First-principles data

crystal	space group	case	method	density of electronic states g(E) within roughly 0.2 eV on either side of the Fermi level [states/eV per atom]
TaNbWSi6	Fmm2	(100) surface, 9.2 Å film	PBEsol	0.412
orthorhombic CuIrLaCa	Amm2, no. 38	(110) slab, slab thickness = 8.6 Å	PBEsol	0.537